HSE06 + Boltzmann transport with a constant relaxation time run on C15 Ni2Lu, r2SCAN structure (remark: the same calculation in r2SCAN missed its lab check on Hall coefficients for a constant mean free path) finished: ordinary weak-field Hall coefficient at 295 K (negative if electron-like) = 3.77 ×10⁻¹⁰ m³/C
LAK + Boltzmann transport with a constant relaxation time run on spinel Zr2CuS4, r2SCAN structure (remark: the same calculation in r2SCAN missed its lab check on Hall coefficients for a constant mean free path) finished: ordinary weak-field Hall coefficient at 295 K (negative if electron-like) = -6.56 ×10⁻¹⁰ m³/C
LAK + Boltzmann transport with a constant relaxation time run on Ni16La7 (#121), r2SCAN structure (remark: the same calculation in r2SCAN missed its lab check on Hall coefficients for a constant mean free path) finished: ordinary weak-field Hall coefficient at 295 K (negative if electron-like) (field along a) = 7.35 ×10⁻¹⁰ m³/C, ordinary weak-field Hall coefficient at 295 K (negative if electron-like) (field along c) = 4.90 ×10⁻¹⁰ m³/C, ordinary weak-field Hall coefficient at 295 K (negative if electron-like) (averaged over directions) = 6.53 ×10⁻¹⁰ m³/C
PBEsol + Boltzmann transport with a constant relaxation time run on CuCaP (#194), r2SCAN structure (remark: the same calculation in r2SCAN missed its lab check on Hall coefficients for a constant mean free path; it has a gap, or nearly one, in some functional, so may be no metal; a component's sign depends on the scattering that is assumed; so anisotropic that a polycrystal's value can lie far from the mean) finished: ordinary weak-field Hall coefficient at 295 K (negative if electron-like) (field along a) = 82.5 ×10⁻¹⁰ m³/C, ordinary weak-field Hall coefficient at 295 K (negative if electron-like) (field along c) = 256 ×10⁻¹⁰ m³/C, ordinary weak-field Hall coefficient at 295 K (negative if electron-like) (averaged over directions) = 140 ×10⁻¹⁰ m³/C
PBEsol + Boltzmann transport with a constant mean free path run on Ag3Sb (Pmmn), r2SCAN structure, axes a < c < b (remark: the same calculation in r2SCAN missed its lab check; a component's sign depends on the scattering that is assumed) finished: ordinary weak-field Hall coefficient at 295 K (negative if electron-like) (field along a) = -6.31 ×10⁻¹⁰ m³/C, ordinary weak-field Hall coefficient at 295 K (negative if electron-like) (field along b) = 0.015 ×10⁻¹⁰ m³/C, ordinary weak-field Hall coefficient at 295 K (negative if electron-like) (field along c) = -0.230 ×10⁻¹⁰ m³/C, ordinary weak-field Hall coefficient at 295 K (negative if electron-like) (averaged over directions) = -2.17 ×10⁻¹⁰ m³/C
r2SCAN + Boltzmann transport with a constant relaxation time run on Pt3NaB (#191), r2SCAN structure (remark: this method missed its lab check on Hall coefficients for a constant mean free path; a component's sign depends on the scattering that is assumed) finished: ordinary weak-field Hall coefficient at 295 K (negative if electron-like) (field along a) = -0.679 ×10⁻¹⁰ m³/C, ordinary weak-field Hall coefficient at 295 K (negative if electron-like) (field along c) = -0.954 ×10⁻¹⁰ m³/C, ordinary weak-field Hall coefficient at 295 K (negative if electron-like) (averaged over directions) = -0.771 ×10⁻¹⁰ m³/C
HSE06 + Boltzmann transport with a constant relaxation time run on CsCl-type PdLi, r2SCAN structure (remark: the same calculation in r2SCAN missed its lab check on Hall coefficients for a constant mean free path) finished: ordinary weak-field Hall coefficient at 295 K (negative if electron-like) = -1.49 ×10⁻¹⁰ m³/C
LAK + Boltzmann transport with a constant mean free path run on RhNb (#123), r2SCAN structure (remark: the same calculation in r2SCAN missed its lab check; the lattice has imaginary phonons at 295 K in one or more functionals) finished: ordinary weak-field Hall coefficient at 295 K (negative if electron-like) (field along a) = 0.868 ×10⁻¹⁰ m³/C, ordinary weak-field Hall coefficient at 295 K (negative if electron-like) (field along c) = 0.467 ×10⁻¹⁰ m³/C, ordinary weak-field Hall coefficient at 295 K (negative if electron-like) (averaged over directions) = 0.734 ×10⁻¹⁰ m³/C
r2SCAN + spin-orbit coupling + Boltzmann transport with a constant mean free path run on BaTl2 (P63/mmc), r2SCAN structure (remark: the same calculation in r2SCAN missed its lab check; the mean Hall coefficient's sign depends on the scattering that is assumed) finished: ordinary weak-field Hall coefficient at 295 K (negative if electron-like) (field along a) = -56.2 ×10⁻¹⁰ m³/C, ordinary weak-field Hall coefficient at 295 K (negative if electron-like) (field along c) = -82.3 ×10⁻¹⁰ m³/C, ordinary weak-field Hall coefficient at 295 K (negative if electron-like) (averaged over directions) = -64.9 ×10⁻¹⁰ m³/C
r2SCAN + Boltzmann transport with a constant relaxation time run on hexagonal pentatitanium trisilicide, r2SCAN structure (remark: this method missed its lab check on Hall coefficients for a constant mean free path) finished: ordinary weak-field Hall coefficient at 295 K (negative if electron-like) (field along a) = 0.194 ×10⁻¹⁰ m³/C, ordinary weak-field Hall coefficient at 295 K (negative if electron-like) (field along c) = 6.34 ×10⁻¹⁰ m³/C, ordinary weak-field Hall coefficient at 295 K (negative if electron-like) (averaged over directions) = 2.24 ×10⁻¹⁰ m³/C
PBEsol + Boltzmann transport with a constant relaxation time run on PdBi2O4 (#108), r2SCAN structure (remark: the same calculation in r2SCAN missed its lab check on Hall coefficients for a constant mean free path; it has a gap, or nearly one, in some functional, so may be no metal) finished: ordinary weak-field Hall coefficient at 295 K (negative if electron-like) (field along a) = 12.0 ×10⁻¹⁰ m³/C, ordinary weak-field Hall coefficient at 295 K (negative if electron-like) (field along c) = -34.6 ×10⁻¹⁰ m³/C, ordinary weak-field Hall coefficient at 295 K (negative if electron-like) (averaged over directions) = -3.55 ×10⁻¹⁰ m³/C
LAK + Boltzmann transport with a constant mean free path run on MgGa2 (Pbam), r2SCAN structure, axes c < a < b (remark: the same calculation in r2SCAN missed its lab check; so anisotropic that a polycrystal's value can lie far from the mean) finished: ordinary weak-field Hall coefficient at 295 K (negative if electron-like) (field along a) = 0.628 ×10⁻¹⁰ m³/C, ordinary weak-field Hall coefficient at 295 K (negative if electron-like) (field along b) = -1.10 ×10⁻¹⁰ m³/C, ordinary weak-field Hall coefficient at 295 K (negative if electron-like) (field along c) = 8.37 ×10⁻¹⁰ m³/C, ordinary weak-field Hall coefficient at 295 K (negative if electron-like) (averaged over directions) = 2.63 ×10⁻¹⁰ m³/C